Ni2PtSi3 in No. 160, Bi-for-Si substitution (site 1 of 3), 1 in 12
functional: LDA
remark: doubtful: it includes the strain energy of another functional's geometry
substitution energy E_sub: 1.69 eV

Ga2Hf3Ni4Sb2Zr in No. 5
functional: SevenNet-l3i5 (machine-learned potential)
B0: 133 GPa

Ca2CuF8 in No. 12, (100) facet, 8.9 Å film
functional: PBEsol
valence band maximum below the vacuum level: 7.39 eV

Ti4CuBi2 in I4/mcm, (101) surface, 8.7 Å film
functional: LDA
electronic density of states near the Fermi level (within about 0.2 eV): 1.420 states/eV per atom

Al4Cu3La2Pt in No. 21, Sn-for-Al substitution (site 2 of 3), 1 in 12
functional: PBEsol
substitution energy E_sub: -0.30 eV

AsSc4Te3 in No. 139, P-for-Te substitution (site 1 of 2), 1 in 12
functional: r2SCAN
substitution energy E_sub: -0.66 eV

Au6Cu in No. 123, neutral Au vacancy (12-fold site), 28-atom cell, Cu-rich
functional: SevenNet-l3i5 (machine-learned potential)
formation energy E_f: 0.46 eV

AlPtRuZn in No. 216, neutral Al vacancy, 32-atom cell
functional: PBEsol
electronic density of states near the Fermi level (within about 0.4 eV): 0.515 states/eV per atom

CrOs5V6 in No. 71
functional: PBEsol+DMFT
theoretical electronic band gap: 0.00 eV

Yb3Co in Pnma, (100) surface, 10.7 Å film
functional: r2SCAN
remark: doubtful
surface formation energy: 1.06 J/m^2

I2Mg in No. 156, two-dimensional (2D) nanosheet, 1 layer
functional: GAM
me*: 0.41 m₀

GeNi4Zn3 in No. 139, (100) facet, 5.7 Å film
functional: LDA
electronic density of states near the Fermi level (within about 0.2 eV): 0.554 states/eV per atom